At the r2SCAN+rVV10 on rescaled PBEsol geometries level, the step along [0001] on the (10-10) surface of Ru in P63/mmc (unreconstructed, terrace ending in a close pair of planes, one layer high, from the vicinal (4-1-30) surface with terraces 9.4 Å wide, second lowest-energy edge termination in PBEsol, whose least coordinated atom is Ru with 5 neighbours) (remark: this method missed its lab check; run without spin, though a magnetic state lies lower) shows a step energy per repeat unit along the edge of 1101 meV and a step formation energy β per unit length of 258.8 meV/Å. At the r2SCAN+rVV10 level, Sc-substituted m-phase Hf₀.₅Zr₀.₅O₂ (P21/c) with a Sc cation fraction of 6.25% and a compensating O-vacancy fraction of 1.56% (clamped to the polar phase's (111) plane at -1% biaxial strain, in its own lowest orientation, one quasi-random Hf15Zr15Sc2O63 cell) (remark: the monoclinic phase is strongly distorted) shows an ECN(O) of 3.3 and a mean bond length around O of 2.124 angstrom.